First-principles data

the gas-phase reaction Ru(CO)4(PF3) → Ru(CO)4 + PF3 was studied in ωB97M-V//PBE0-D3(BJ) (remark: this method missed its lab check), where its G(products) − G(reactants) at 700 K and 1 bar equals 18 kJ mol⁻¹.